When the reaction MeOH → OMe* + H* (dissociative adsorption) on W(110)-(2×1)-O surface (0.5 ML, threefold hollow sites) (in-plane supercell area 1.13 nm²) is calculated with r2SCAN+rVV10, the H-O distance at the transition state (a bond that the reaction breaks) is 1.18 Å and the lower bound on the transition state's imaginary frequency is 843 cm-1.

We ran r2SCAN+rVV10 on the reaction O-H* + Ge(OMe)4 → O-Ge(OMe)3* + MeOH (first ligand exchange) on α-cristobalite SiO2(101) with 4.9 single silanols per nm² (1.63 nm² cell) and found that its H-O distance at the transition state (a bond that the reaction forms) is 1.20 Å, its Ge-O distance at the transition state (a bond that the reaction forms) is 2.04 Å, its O-H distance at the transition state (a bond that the reaction breaks) is 1.22 Å, its Ge-O distance at the transition state (a bond that the reaction breaks) is 1.89 Å and its lower bound on the transition state's imaginary frequency is 777 cm-1.